## Mo1 S4 Ta1 [P-6m2], antimony on the sulfur site (next to 3 Ta), 1 out of 16
rev-vdW-DF2 results
density of electronic states g(E) within roughly 0.4 eV on either side of the Fermi level: 0.315 states/eV per atom

## N3 Ta1 W2 [P-6m2], neutral tungsten monovacancy, supercell of 24 atoms
DFT-r2SCAN results
density of electronic states g(E) within roughly 0.4 eV on either side of the Fermi level: 0.222 states/eV per atom

## Ag1 Mg1 Sb1 [I-4m2], neutral magnesium monovacancy, 24-atom supercell at +1.2% (001) epitaxial strain
DFT (LDA) results
density of electronic states g(E) within roughly 0.4 eV on either side of the Fermi level: 0.229 states/eV per atom

## Ir1 Pt1 Si2(100) [Pmn2_1], 5.3 Å slab
DFT-r2SCAN results
density of electronic states g(E) within roughly 0.4 eV on either side of the Fermi level: 0.394 states/eV per atom

## PtNi3Al4 [R3]
DFT-r2SCAN results
density of electronic states g(E) within roughly 0.4 eV on either side of the Fermi level: 0.246 states/eV per atom

## C15 ZrCo2, niobium on the zirconium site, 25% Nb substitution
DFT (LDA) results
density of electronic states g(E) within roughly 0.4 eV on either side of the Fermi level: 1.321 states/eV per atom

## Ta2NbC3 [P-3m1], N substituting for C (next to 3 Nb and 3 Ta), 1 in 12
DFT-r2SCAN results
remark: doubtful: the k-mesh, or the interpolation on it, may be too coarse
density of electronic states g(E) within roughly 0.4 eV on either side of the Fermi level: 0.295 states/eV per atom

## rocksalt LaTe [Fm-3m], iodine on the tellurium site, 1 out of 16
rSCAN results
density of electronic states g(E) within roughly 0.4 eV on either side of the Fermi level: 0.693 states/eV per atom

## Na1 Sn2 [C2/m]
DFT (LDA) results
density of electronic states g(E) within roughly 0.4 eV on either side of the Fermi level: 0.181 states/eV per atom

## N1 W1(10-10) [P6_3mc], 10.1 Å slab
rev-vdW-DF2 results
density of electronic states g(E) within roughly 0.4 eV on either side of the Fermi level: 0.618 states/eV per atom

## Fe1 I3 [P-31m], neutral iron monovacancy, supercell of 24 atoms
rev-vdW-DF2 results
density of electronic states g(E) within roughly 0.4 eV on either side of the Fermi level: 1.106 states/eV per atom
spin polarisation near the Fermi level: -26.70 %
total spin magnetic moment of the cell: 11.17 μ_B
maximum local spin moment: 2.824 μ_B

## Rh3Si2 [P-3m1]
r2SCAN+rVV10 results
density of electronic states g(E) within roughly 0.4 eV on either side of the Fermi level: 0.219 states/eV per atom

## Cu3 Ru1 [Pm-3m]
DFT-PBE results
density of electronic states g(E) within roughly 0.4 eV on either side of the Fermi level: 0.942 states/eV per atom

## Cr1 Mg6 O8 Zn1 [P4/mmm]
DFT (LDA) results
density of electronic states g(E) within roughly 0.4 eV on either side of the Fermi level: 0.087 states/eV per atom
spin polarisation near the Fermi level: 40.56 %
maximum local spin moment: 3.417 μ_B

## Si6 Ta1 W2 [C2/m], hafnium on the tantalum site, 1 out of 5
DFT-PBEsol results
density of electronic states g(E) within roughly 0.4 eV on either side of the Fermi level: 0.227 states/eV per atom

## Ir1 O8 Ru3 [R-3], fluorine on the oxygen site (next to 3 Ru), 1 out of 16
DFT-PBE results
density of electronic states g(E) within roughly 0.4 eV on either side of the Fermi level: 0.535 states/eV per atom

## ZrTiSi2Ge2 [P2]
SCAN results
density of electronic states g(E) within roughly 0.4 eV on either side of the Fermi level: 0.327 states/eV per atom

## C15 SrAl2, neutral strontium monovacancy, supercell of 48 atoms
DFT (LDA) results
remark: doubtful: the average over energy may be far from the value at the Fermi level itself, and can even change the other way
density of electronic states g(E) within roughly 0.4 eV on either side of the Fermi level: 0.566 states/eV per atom

## Rh2Co7Ag3 [P3m1], Al substituting for Co (site 7 of 7), 14.3% Al
BLYP results
density of electronic states g(E) within roughly 0.4 eV on either side of the Fermi level: 0.947 states/eV per atom
spin polarisation near the Fermi level: -50.75 %
total spin magnetic moment of the cell: 10.99 μ_B
maximum local spin moment: 1.780 μ_B

## α-ThSi2-type LaSi2, germanium on the silicon site, 1 out of 20
DFT-PBE results
density of electronic states g(E) within roughly 0.4 eV on either side of the Fermi level: 0.496 states/eV per atom

## As1 Cu1 Si1 Zr1 [P4/nmm]
AM05 results
density of electronic states g(E) within roughly 0.4 eV on either side of the Fermi level: 0.213 states/eV per atom

## Si1 Ti1 Y1 [P4/nmm]
DFT-PBE results
density of electronic states g(E) within roughly 0.4 eV on either side of the Fermi level: 1.064 states/eV per atom

## C8 Mo1 Si7 [R3m], nitrogen on the carbon site (site 5 of 8), 4.17% N substitution
DFT (LDA) results
density of electronic states g(E) within roughly 0.4 eV on either side of the Fermi level: 0.157 states/eV per atom

## Ti2AlC MAX phase [P6_3/mmc], tantalum on the titanium site, 1 out of 16
DFT-PBEsol results
density of electronic states g(E) within roughly 0.4 eV on either side of the Fermi level: 0.387 states/eV per atom